Computed values

Task: estimate the PBE0-D3(BJ)//ωB97X-D3(BJ) result for gaseous HfCl4(NHMe2) (name: tetrachloro(dimethylamine)hafnium) (remark: not checked against measurements).
Answer: ionization energy without geometry relaxation 10.41 eV, adiabatic ionisation energy (cation relaxes to weakly associated fragments) 8.73 eV, EA (vertical) 0.33 eV, adiabatic electron affinity 0.70 eV and vertical detachment energy (VDE) of the anion 1.51 eV

Task: estimate the CCSD(T)//ωB97X-D3(BJ) result for gaseous YCl2 (name: yttrium dichloride) (remark: not checked against measurements).
Answer: ionization energy without geometry relaxation 6.72 eV, adiabatic IE 6.64 eV, EA (vertical) 1.57 eV, adiabatic electron affinity 1.64 eV and vertical detachment energy (VDE) of the anion 1.72 eV

Task: estimate the ωB97M-V//ωB97X-D3(BJ) result for gaseous GeMe2I2 (name: diiododimethylgermane) (remark: not checked against measurements).
Answer: ionization energy without geometry relaxation 9.12 eV, IE_ad (rearranged cation structure) 8.72 eV and adiabatic electron affinity 1.28 eV

Q: What does B2GP-PLYP-D3(BJ)//ωB97X-D3(BJ) give for gaseous In(O2CH)2 (name: bis(formato)indium) (remark: not checked against measurements)?
A: The ionization energy without geometry relaxation is 8.63 eV, the adiabatic IE is 7.48 eV, the EA (vertical) is 2.09 eV, the adiabatic electron affinity is 2.93 eV and the vertical detachment energy (VDE) of the anion is 3.64 eV.

Q: What does B2GP-PLYP-D3(BJ)//ωB97X-D3(BJ) give for gaseous SnH2(OH) (name: dihydrido(hydroxo)tin) (remark: not checked against measurements)?
A: The ionization energy without geometry relaxation is 8.36 eV, the adiabatic IE is 7.44 eV, the EA (vertical) is 1.36 eV, the adiabatic electron affinity is 2.04 eV and the vertical detachment energy (VDE) of the anion is 2.66 eV.

Task: estimate the ωB97M-V//ωB97X-D3(BJ) result for gaseous SiMe(OMe) (name: methoxo(methyl)silicon) (remark: not checked against measurements).
Answer: ionization energy without geometry relaxation 8.37 eV and adiabatic IE 7.93 eV

Task: estimate the PBE0-D3(BJ)//ωB97X-D3(BJ) result for gaseous SnF4(NCMe) (name: (acetonitrile)tetrafluorotin) (remark: not checked against measurements).
Answer: ionization energy without geometry relaxation 12.72 eV, IE_ad (rearranged cation structure) 10.59 eV, EA (vertical) 0.40 eV, adiabatic electron affinity (optimised anion fragmented but still loosely held together) 2.30 eV and vertical detachment energy (VDE) of the anion as a loosely bound fragment complex 4.57 eV

Q: What does ωB97M-V//ωB97X-D3(BJ) give for gaseous SrBr (name: strontium monobromide) (remark: not checked against measurements)?
A: The ionization energy without geometry relaxation is 5.53 eV, the adiabatic IE is 5.52 eV, the EA (vertical) is 1.16 eV, the adiabatic electron affinity is 1.24 eV and the vertical detachment energy (VDE) of the anion is 1.23 eV.